First-principles data

[PBEsol] α-cristobalite SiO2(101) with 4.9 single silanols per nm², band of the Si-O stretch of OH bonded to Si (mixed with the motion of the slab's own bonds; bend of OH bonded to Si; the 2nd highest in wavenumber of 3 such; 2 modes per cell) at the reacting site after the step O-H* + Si(nPr)(OMe)3 → O-Si(OMe)3* + C3H8, 1.6 nm² cell (remark: not checked against measurements; the product may have lower forms): infrared band strength per cell for out-of-plane polarisation = 120 km/mol